DFT results

At the PBEsol level, GaIn₄P₃As₂ (#160) (+3% strain applied along the [11-20] axis) (remark: without LO-TO splitting) shows a highest phonon wavenumber at q = 0 (without LO–TO splitting) of 322 cm-1.
At the CHGNet 0.3.0 (machine-learned potential) level, Sn₂CuNiCo (#156) (+2% equibiaxial strain in (11-20)) (remark: without LO-TO splitting) shows a highest phonon wavenumber at q = 0 (without LO–TO splitting) of 200 cm-1.